Simulation summary

Compound; Space group; System; Functional; Remark; Result
Mo adatom on free-standing monolayer 2H-MoS2; -; -; rev-vdW-DF2; "the same atoms are lower as another defect; such values missed their lab check"; "ε(+/0) − E_v 0.81 eV; E_c − ε(+/0) 0.91 eV; (+1/0) charge transition level relative to the vacuum level -5.35 eV; ε(0/-) − E_v 1.68 eV; E_c − ε(0/-) 0.05 eV; (0/-1) charge transition level relative to the vacuum level -4.48 eV"
the gas-phase oxidative addition Rh(EtCp) + NH3 → RhH(EtCp)(NH2); -; -; PBE0-D3(BJ)//ωB97X-D3(BJ); the same calculation in ωB97M-V missed its lab check on activation energies; Δ‡H at 298 K (singlet PES, referenced to separated reactants) 12.8 kJ mol⁻¹
Cu; Fm-3m; B-O pair (interstitial B and interstitial O), 108-site supercell, 4.26 Å apart, sharing no host neighbours, B beside 6 Cu, O beside 6 Cu; PBEsol on rescaled r2SCAN geometries; "not checked against measurements; the lone B has another site of nearly the same energy; may not be converged with the k-mesh"; pair binding energy (positive when binding is favorable) 0.053 eV
α-cristobalite SiO2(101) surface with a single-silanol density of 4.9 nm⁻²; -; "reaction O-SiPh(OMe)2* + H2O → O-SiPh(OH)(OMe)* + MeOH (co-reactant's ligand exchange; following O-H* + SiPh(OMe)3 → O-SiPh(OMe)2* + MeOH; the grafted Si is bonded to one O of the surface), 1.63 nm² cell"; r2SCAN+rVV10; -; Bader charge of reacting Si (TS) 3.24 e
gaseous MoOCl(OH); -; name: chloro(hydroxo)oxomolybdenum; ωB97X-D3(BJ); -; "Cl Hirshfeld spin population 0.11; Hirshfeld ρ_s(OH ligand) 0.08"
dissociative electron attachment to gas-phase WHCl5 yielding H⁻ and WCl5; -; -; PBE0-D3(BJ)//ωB97X-D3(BJ); not checked against measurements; minimum energy thermochemically required for the reaction at 0 K 0.72 eV
H2S on clean Cu2O(111); -; coverage 0.81 per nm², intact; rev-vdW-DF2//r2SCAN+rVV10; "not checked against measurements; distant slab atoms move, so it may depend on the cell's size; the surface is metastable, as it has a lower form"; electronic adsorption energy ΔE_ads, exothermic negative -1.20 eV
HfO2(-111) (monoclinic, clean surface); -; N atom (bonded to H and 2 Si, and to Hf of the surface) of intact adsorbed SiMe3(NHSiMe3), coverage 0.76 per nm²; r2SCAN ΔSCF on r2SCAN+rVV10 geometries; "not checked against measurements; at best metastable, as a reacted form is lower"; "core-level N 1s binding-energy shift (relative to N bonded to H and 2 Si in gaseous SiMe3(NHSiMe3)) 0.62 eV; initial-state part of the N 1s shift (relative to N bonded to H and 2 Si in gaseous SiMe3(NHSiMe3)) 1.96 eV; final-state (screening) part of the N 1s shift (relative to N bonded to H and 2 Si in gaseous SiMe3(NHSiMe3)) -1.34 eV"
amorphous indium gallium zinc oxide with an atomic ratio of In:Ga:Zn = 1:1:2; -; "O atom (bonded to 2 In, 1 Ga and 1 Zn; 2.78 Å from the defect) at an O vacancy holding one H (charge +1; as H on metal; the missing O was bonded to 1 In, 1 Ga and 2 Zn; nearest metals Zn at 1.6 Å, In at 2.0 Å, Ga at 2.5 Å, Zn at 3.1 Å and Zn at 3.3 Å)"; LAK on r2SCAN geometries; "such values missed their lab check; a learned potential made the glass; includes a lasting rearrangement of the glass"; nuclear quadrupole coupling constant C_Q of ¹⁷O 3.68 MHz
gas-phase reaction SiCpH3 → SiCpH2 + H; -; -; PBE0-D3(BJ); -; "bond dissociation enthalpy at 298 K 361.9 kJ mol⁻¹; reaction entropy at 298 K and 1 bar 123 J/(mol K)"
bare α-Al2O3 (0001) substrate; -; "F atom (in CF; bonded to C) of reacted CF2 (split into CF (on Al and O) and F (on Al)), coverage 0.73 per nm²"; HSE06 ΔSCF on r2SCAN+rVV10 geometries; "its lab check passed, but had no case like this; other products may be lower"; E_B(F 1s) (adsorbate-free surface E_vac = 0, calibrated to one experimental line) 692.72 eV
α-quartz GeO2; P3121; F on O's site, charge -1, atom: O with 2 Ge at 1.73 to 1.86 Å, 2.7 Å from the defect; HSE06 ΔSCF on r2SCAN geometries; such values missed their lab check; O 1s core-level shift relative to the perfect crystal -1.67 eV
wurtzite-structure AlN containing 8.33 at.% calcium and 8.33 at.% hafnium relative to total cations; -; (0001) film at +3% biaxial strain, one quasi-random Al40Ca4Hf4N48 cell; r2SCAN+rVV10; not checked against measurements; "static dielectric constant perpendicular to c at fixed strain 9.31; static dielectric constant parallel to c at constant strain, ε_∥^S 12.03"
Hf3Ge2; P4/mbm; r2SCAN structure; r2SCAN+SOC + Boltzmann transport with a constant mean free path; the same calculation in r2SCAN missed its lab check; "Hall carrier concentration n_H at 295 K (from the magnitude of the mean R_H) 4.49 ×10²² cm⁻³; μ_H/λ at 295 K (mean free path λ in nm) 0.843 cm² V⁻¹ s⁻¹"
amorphous InGaZnO4 quenched at 3 K/ps; -; "Zn atom (bonded to 4 O; 3.72 Å from the defect) at an O vacancy holding one H (charge +1; as H on metal; the missing O was bonded to 1 Ga and 2 Zn; nearest metals Ga at 1.5 Å, Zn at 2.0 Å, Zn at 2.6 Å, Ga at 2.9 Å and Ga at 2.9 Å)"; r2SCAN meta-GGA; "such values missed their lab check; a learned potential made the glass; includes a lasting rearrangement of the glass"; "zinc-67 quadrupolar coupling C_Q 26.6 MHz; asymmetry η_Q of the quadrupole coupling tensor 0.52"
SiMe4 adsorbed on β-Si3N4(0001) with 6.0 NH2 and 6.0 NH per nm²; -; coverage 0.67 per nm², intact; HSE06-D3//r2SCAN+rVV10; not checked against measurements; electronic adsorption energy ΔE_ads, exothermic negative -0.48 eV